Bi2S2ICl (space group P3m1)
functional: PET-MAD-S 1.6+D3(BJ) (machine-learned potential)
formation enthalpy: -0.7 eV/atom